Simulation summary

compound, space group, system, method, remark, result
cubic Au, "Fm-3m, #225", "vacancy-mediated jump of one Hf solute atom into an adjacent vacant Au site, jump vector (0, 0.5, 0.5) in fractional coordinates, jump length 2.92 Å", RPBE + a wind-force scattering model, the same calculation in r2SCAN missed its lab check; may depend on the cell's size, "electron-wind coefficient K, the wind's effective charge times the resistivity (negative if pushed along the electron flow) (current along the jump) -252 μΩ cm"
Ag, Fm-3m, "jump of one solute Si atom into a neighboring Ag vacancy, 2.9 Å jump with fractional vector 0, 0.5, 0.5", PBEsol + a wind-force scattering model, the same calculation in r2SCAN missed its lab check, "electron-wind coefficient K, the wind's effective charge times the resistivity (negative if pushed along the electron flow) (current along the jump) -494 μΩ cm"
Ta, Im-3m, "jump of one solute Mo atom into a neighboring Ta vacancy, 2.86 Å jump with fractional vector 0.5, 0.5, 0.5", PBEsol + a wind-force scattering model, the same calculation in r2SCAN missed its lab check; its sign is often wrong in transition metals, "electron-wind coefficient K, the wind's effective charge times the resistivity (negative if pushed along the electron flow) (current along the jump) 127 μΩ cm"
hexagonal Ru, "P63/mmc, #194", "vacancy-mediated jump of one Co solute atom into an adjacent vacant Ru site, jump vector (0.33, 0.67, 0.5) in fractional coordinates, jump length 2.64 Å", r2SCAN + a wind-force scattering model, "this method missed its lab check; rough, as its electronic state may switch along the path; the functionals differ widely; its sign is often wrong in transition metals", "electron-wind coefficient K, the wind's effective charge times the resistivity (negative if pushed along the electron flow) (current along the jump) 145 μΩ cm; electron-wind coefficient K, the wind's effective charge times the resistivity (negative if pushed along the electron flow) (current along c) 148 μΩ cm; electron-wind coefficient K, the wind's effective charge times the resistivity (negative if pushed along the electron flow) (current across c) 140 μΩ cm"
cubic Nb, "Im-3m, #229", "vacancy-mediated jump of one Mg solute atom into an adjacent vacant Nb site, jump vector (0.5, 0.5, 0.5) in fractional coordinates, jump length 2.86 Å", RPBE + a wind-force scattering model, the same calculation in r2SCAN missed its lab check; its sign is often wrong in transition metals, "electron-wind coefficient K, the wind's effective charge times the resistivity (negative if pushed along the electron flow) (current along the jump) 53 μΩ cm"
cubic Mo, "Im-3m, #229", "vacancy-mediated jump of one Ag solute atom into an adjacent vacant Mo site, jump vector (0.5, 0.5, 0.5) in fractional coordinates, jump length 2.73 Å", r2SCAN + a wind-force scattering model, this method missed its lab check; its sign is often wrong in transition metals, "electron-wind coefficient K, the wind's effective charge times the resistivity (negative if pushed along the electron flow) (current along the jump) -56 μΩ cm"